Calculated properties

Compound  Space group  Functional  Result
Y3IrIn  Fmmm  r2SCAN  V_zz at the In nucleus -1.28 ×10²¹ V/m²; quadrupole asymmetry parameter for indium 0.92; In NQCC (absolute value) 23.9 MHz; highest-frequency In NQR line 3.70 MHz
Ca2AuP  R-3m  r2SCAN+rVV10  V_zz at the Ca nucleus 1.95 ×10²¹ V/m²; quadrupole asymmetry parameter for calcium 0.00; Ca NQCC (absolute value) 1.92 MHz; highest-frequency Ca NQR line 0.412 MHz; V_zz at the P nucleus 4.02 ×10²¹ V/m²; quadrupole asymmetry parameter for phosphorus 0.00
SiSCl  P-1  r2SCAN+rVV10  V_zz at the Si nucleus -3.59 ×10²¹ V/m²; quadrupole asymmetry parameter for silicon 0.20; V_zz at the S nucleus -12.6 ×10²¹ V/m²; quadrupole asymmetry parameter for sulfur 0.51; S NQCC (absolute value) 21.1 MHz; highest-frequency S NQR line 11.0 MHz
K3BS3O12  Ibca  r2SCAN  V_zz at the B nucleus 0.73 ×10²¹ V/m²; quadrupole asymmetry parameter for boron 0.90; B NQCC (absolute value) 0.718 MHz; highest-frequency B NQR line 0.405 MHz
Na3Hg2RhO6  C2/m  r2SCAN  V_zz at the Rh nucleus 7.61 ×10²¹ V/m²; quadrupole asymmetry parameter for rhodium 0.08
Ca3Cu4Zn2  C2/m  r2SCAN  V_zz at the Zn nucleus 2.46 ×10²¹ V/m²; quadrupole asymmetry parameter for zinc 0.44; Zn NQCC (absolute value) 7.25 MHz; highest-frequency Zn NQR line 2.10 MHz
YGe  I41/amd  r2SCAN  V_zz at the Y nucleus -1.71 ×10²¹ V/m²; quadrupole asymmetry parameter for yttrium 0.27; V_zz at the Ge nucleus -11.0 ×10²¹ V/m²; quadrupole asymmetry parameter for germanium 0.08; Ge NQCC (absolute value) 52.2 MHz; highest-frequency Ge NQR line 8.70 MHz
Ti3Mn2In  P4/mmm  r2SCAN  V_zz at the Mn nucleus 2.83 ×10²¹ V/m²; quadrupole asymmetry parameter for manganese 0.00; Mn NQCC (absolute value) 22.6 MHz; highest-frequency Mn NQR line 6.78 MHz; V_zz at the In nucleus -2.57 ×10²¹ V/m²; quadrupole asymmetry parameter for indium 0.00
C19H13BrO  P-1  r2SCAN+rVV10  V_zz at the O nucleus -17.4 ×10²¹ V/m²; quadrupole asymmetry parameter for oxygen 0.16; O NQCC (absolute value) 10.8 MHz; highest-frequency O NQR line 3.21 MHz; V_zz at the Br nucleus 73.1 ×10²¹ V/m²; quadrupole asymmetry parameter for bromine 0.11
La2Zn  I4/mmm  r2SCAN  V_zz at the La nucleus 6.20 ×10²¹ V/m²; quadrupole asymmetry parameter for lanthanum 0.00; La NQCC (absolute value) 30.9 MHz; highest-frequency La NQR line 6.62 MHz; V_zz at the Zn nucleus -1.29 ×10²¹ V/m²; quadrupole asymmetry parameter for zinc 0.00
Y2MgFeC  P4/mmm  r2SCAN  V_zz at the Y nucleus -16.0 ×10²¹ V/m²; quadrupole asymmetry parameter for yttrium 0.34; V_zz at the Mg nucleus -0.62 ×10²¹ V/m²; quadrupole asymmetry parameter for magnesium 0.00; Mg NQCC (absolute value) 3.00 MHz; highest-frequency Mg NQR line 0.901 MHz
LiHgSnI3  P2_1/m  r2SCAN+rVV10  V_zz at the Li nucleus 0.034 ×10²¹ V/m²; quadrupole asymmetry parameter for lithium 0.57; Li NQCC (absolute value) 0.032 MHz; highest-frequency Li NQR line 0.017 MHz; V_zz at the Sn nucleus 2.36 ×10²¹ V/m²; quadrupole asymmetry parameter for tin 0.27
Sc4CuC2S  P-6m2  r2SCAN  V_zz at the S nucleus 2.33 ×10²¹ V/m²; quadrupole asymmetry parameter for sulfur 0.00; S NQCC (absolute value) 3.90 MHz; highest-frequency S NQR line 1.95 MHz
LiPuH2Cl8  P-1  r2SCAN+rVV10  V_zz at the Li nucleus 0.018 ×10²¹ V/m²; quadrupole asymmetry parameter for lithium 0.24; Li NQCC (absolute value) 0.017 MHz; highest-frequency Li NQR line 0.009 MHz; V_zz at the H nucleus 2.32 ×10²¹ V/m²; quadrupole asymmetry parameter for hydrogen 0.03
TaRuRhPd  Pmmm  r2SCAN  V_zz at the Ta nucleus -2.48 ×10²¹ V/m²; quadrupole asymmetry parameter for tantalum 0.77; Ta NQCC (absolute value) 190 MHz; highest-frequency Ta NQR line 38.2 MHz; V_zz at the Ru nucleus -3.98 ×10²¹ V/m²; quadrupole asymmetry parameter for ruthenium 0.50
Sc8CoNi2  C2/m  r2SCAN  V_zz at the Co nucleus -3.08 ×10²¹ V/m²; quadrupole asymmetry parameter for cobalt 0.61; Co NQCC (absolute value) 31.2 MHz; highest-frequency Co NQR line 6.43 MHz; V_zz at the Ni nucleus -2.81 ×10²¹ V/m²; quadrupole asymmetry parameter for nickel 0.73
Sr2CuF6  I4/mmm  r2SCAN+U  V_zz at the Sr nucleus 2.27 ×10²¹ V/m²; quadrupole asymmetry parameter for strontium 0.00; Sr NQCC (absolute value) 16.8 MHz; highest-frequency Sr NQR line 2.80 MHz; V_zz at the Cu nucleus 26.1 ×10²¹ V/m²; quadrupole asymmetry parameter for copper 0.00
V2WTe6  C2/m  r2SCAN+rVV10  V_zz at the V nucleus -4.30 ×10²¹ V/m²; quadrupole asymmetry parameter for vanadium 0.40; V NQCC (absolute value) 5.41 MHz; highest-frequency V NQR line 1.14 MHz; V_zz at the W nucleus -20.8 ×10²¹ V/m²; quadrupole asymmetry parameter for tungsten 0.61
KNa2SbCl6  R3  r2SCAN+rVV10  V_zz at the K nucleus 0.64 ×10²¹ V/m²; quadrupole asymmetry parameter for potassium 0.00; K NQCC (absolute value) 0.933 MHz; highest-frequency K NQR line 0.466 MHz; V_zz at the Sb nucleus -2.74 ×10²¹ V/m²; quadrupole asymmetry parameter for antimony 0.00
CoOF3  C2/m  r2SCAN+U+rVV10  V_zz at the Co nucleus -26.1 ×10²¹ V/m²; quadrupole asymmetry parameter for cobalt 0.23; Co NQCC (absolute value) 265 MHz; highest-frequency Co NQR line 56.5 MHz; V_zz at the O nucleus 13.8 ×10²¹ V/m²; quadrupole asymmetry parameter for oxygen 0.11
Sc3P2S  Immm  r2SCAN  V_zz at the P nucleus 0.28 ×10²¹ V/m²; quadrupole asymmetry parameter for phosphorus 0.49; V_zz at the S nucleus -0.53 ×10²¹ V/m²; quadrupole asymmetry parameter for sulfur 0.82; S NQCC (absolute value) 0.893 MHz; highest-frequency S NQR line 0.494 MHz
La3Ag4Al2  C2/m  r2SCAN  V_zz at the Al nucleus 2.11 ×10²¹ V/m²; quadrupole asymmetry parameter for aluminum 0.53; Al NQCC (absolute value) 7.50 MHz; highest-frequency Al NQR line 2.14 MHz
GaGeCl  Cmcm  r2SCAN+rVV10  V_zz at the Ga nucleus -17.6 ×10²¹ V/m²; quadrupole asymmetry parameter for gallium 0.21; Ga NQCC (absolute value) 72.6 MHz; highest-frequency Ga NQR line 36.5 MHz; V_zz at the Ge nucleus -1.25 ×10²¹ V/m²; quadrupole asymmetry parameter for germanium 0.20
RaMgCr2O8  P-3m1  r2SCAN  V_zz at the Ra nucleus -31.2 ×10²¹ V/m²; quadrupole asymmetry parameter for radium 0.00; V_zz at the Mg nucleus -0.49 ×10²¹ V/m²; quadrupole asymmetry parameter for magnesium 0.00; Mg NQCC (absolute value) 2.36 MHz; highest-frequency Mg NQR line 0.709 MHz
CaZn2Ti2O7  Imm2  r2SCAN  V_zz at the Ca nucleus 1.41 ×10²¹ V/m²; quadrupole asymmetry parameter for calcium 0.85; Ca NQCC (absolute value) 1.39 MHz; highest-frequency Ca NQR line 0.276 MHz; V_zz at the Zn nucleus -4.66 ×10²¹ V/m²; quadrupole asymmetry parameter for zinc 0.96
ScMgPdPt  P4mm  r2SCAN  V_zz at the Sc nucleus 0.85 ×10²¹ V/m²; quadrupole asymmetry parameter for scandium 0.00; Sc NQCC (absolute value) 4.51 MHz; highest-frequency Sc NQR line 0.966 MHz; V_zz at the Mg nucleus 0.21 ×10²¹ V/m²; quadrupole asymmetry parameter for magnesium 0.00
La2AgCuO2Te2  P-4m2  r2SCAN  V_zz at the Ag nucleus -1.44 ×10²¹ V/m²; quadrupole asymmetry parameter for silver 0.00; V_zz at the La nucleus 11.6 ×10²¹ V/m²; quadrupole asymmetry parameter for lanthanum 0.00; La NQCC (absolute value) 57.8 MHz; highest-frequency La NQR line 12.4 MHz
LaNi4As2  R-3m  r2SCAN  V_zz at the La nucleus -5.90 ×10²¹ V/m²; quadrupole asymmetry parameter for lanthanum 0.00; La NQCC (absolute value) 29.4 MHz; highest-frequency La NQR line 6.30 MHz; V_zz at the As nucleus -5.55 ×10²¹ V/m²; quadrupole asymmetry parameter for arsenic 0.00
Sr5CaSb4  C2/m  r2SCAN+rVV10  V_zz at the Ca nucleus 4.52 ×10²¹ V/m²; quadrupole asymmetry parameter for calcium 0.38; Ca NQCC (absolute value) 4.46 MHz; highest-frequency Ca NQR line 0.942 MHz
Ag2ScInO4  P-3m1  r2SCAN  V_zz at the Ag nucleus -19.4 ×10²¹ V/m²; quadrupole asymmetry parameter for silver 0.00; V_zz at the Sc nucleus 4.16 ×10²¹ V/m²; quadrupole asymmetry parameter for scandium 0.00; Sc NQCC (absolute value) 22.1 MHz; highest-frequency Sc NQR line 4.75 MHz
PtBi2Se  R-3m  r2SCAN+rVV10  V_zz at the Bi nucleus 10.8 ×10²¹ V/m²; quadrupole asymmetry parameter for bismuth 0.00; Bi NQCC (absolute value) 110 MHz; highest-frequency Bi NQR line 18.3 MHz; V_zz at the Se nucleus 4.68 ×10²¹ V/m²; quadrupole asymmetry parameter for selenium 0.00
CaCu5-type GdFe5  -  r2SCAN  V_zz at the Gd nucleus 14.4 ×10²¹ V/m²; quadrupole asymmetry parameter for gadolinium 0.00; Gd NQCC (absolute value) 441 MHz; highest-frequency Gd NQR line 221 MHz